Computed values

DFT-PBEsol run on beta-Si₃N₄ [P6₃/m], substitutional Al on the Si site (Al_{Si}), site fraction 1/12 (remark: doubtful: it includes the strain energy of another functional's geometry) finished: substitution energy = 1.53 eV
PET-OMat-S (machine-learned potential) run on La2NiPd3Zn3Ge3 [P3m1] finished: arithmetic mean of the Voigt and Reuss shear moduli = 36.37 GPa, E_Hill = 96.31 GPa, maximum phonon frequency at Γ (simulation cell) = 253.0 cm^-1, energy of mixing ΔE_mix (reference states: La₂Pd₄Zn₃Ge₃ and La₂Ni₄Zn₃Ge₃, both in space group P6/mmm) = 8.582 meV atom⁻¹
DFT-PBEsol run on rhombohedral GaAlV₂O₆ [R3] (remark: doubtful) finished: density of electronic states g(E) within roughly 0.4 eV on either side of the Fermi level = 0.393 states/eV per atom, DOS spin polarization near EF = 94.26 %
DFT-PBEsol run on β-BeO(1 1 0) surface, 8.2 Å thick film (remark: doubtful: the cell's symmetry or starting geometry may have kept it from a lower structure) finished: electron affinity (EA) = 3.46 eV [measured: BeO (P63mc): electron affinity = 1.5 eV]
WC run on Mo₃Te₄Se₂, two-dimensional crystal (remark: doubtful: the cell and its end members may not have kept one structure) finished: mixing enthalpy ΔH_mix with respect to MoTe₂ and MoSe₂ in the same 2D structure = 7.106 meV atom⁻¹
DFT-PBEsol run on tetragonal WGe₂(0 0 1) surface [I4/mmm], 4.1 Å thick film finished: density of electronic states g(E) within roughly 0.2 eV on either side of the Fermi level = 1.238 states/eV per atom
PET-MAD-S 1.6 (machine-learned potential) run on rhombohedral SnZrGeSi₃N₈ [R3m] finished: E_f = -0.67 eV/atom
hybrid DFT (HSE06) run on CrBr3 [R-3], sheet, 2 layers finished: highest spin moment of any atom = 3.107 Bohr magnetons